Calculated properties

## Al₁₂Sr₂H in Pm, #6, no spin
DFT-r2SCAN results
density ρ: 2.90 g/cm³
E_coh: 3.36 eV atom⁻¹
electronic DOS g(E_F): 0.281 per eV per atom

## ZrIn₂I₆ in P2₁/c, #14
DFT-HSE06 results
calculated E_g (direct): 1.90 eV